First-principles data

| crystal | symmetry | case | method | result |
|---|---|---|---|---|
| NiAu4Ag | P4/mmm, #123 | applied [100]–[001] shear of +1.5% | EAM (force field) | lowest ω_opt(Γ) (< 0 if imaginary) 44.16 cm^-1 |
| Ti2Ta5Mo | I4/mmm | - | HSE06 | calculated bandgap 0.0 eV |